According to MACE-MPA-0 (machine-learned potential), CdMgO4Sn2 in Amm2 (remark: doubtful: it relaxed to a cell whose proportions differ from the given one's by over 8%) has a lowest optical phonon at the zone centre (negative if imaginary) of -40.18 cm⁻¹. According to EAM (force field), Co5Fe2 in I4/mmm (under biaxial strain of -1.5% in the (001) plane) has a volume of 11.2 Å³ per atom. At the MACE-MPA-0 (machine-learned potential) level, D022 NbAl3 in I4/mmm shows a volume of 15.5 Å³ per atom. At the rev-vdW-DF2 level, ordered W0.25Mo0.75O3 in Pm (-1.5% (001) biaxial strain, out-of-plane dimension fixed) shows a hole mass (harmonic mean over directions) of 1.764 m_e, an energy relative to the unstrained cell of 6.436 meV/atom and a mean in-plane stress, positive in tension of -5.143 GPa. According to PET-OMAD-S (machine-learned potential), YIn3N4 in Pm-3m has a bulk modulus of 159 GPa. At the PET-OMAD-S (machine-learned potential) level, Hf2Rh in I4/mcm shows an elastic constant C11 of 169.9 GPa, an elastic constant C12 of 135.2 GPa, an elastic constant C13 of 92.53 GPa, an elastic constant C33 of 147.9 GPa and an elastic constant C44 of 12.22 GPa. At the r²SCAN+D3(BJ) level, InGa5Se6 in Cm shows an energy of formation of -0.67 eV per atom. At the LDA level, S4SnZr in P-3m1 shows a volume of 21.1 Å³ per atom.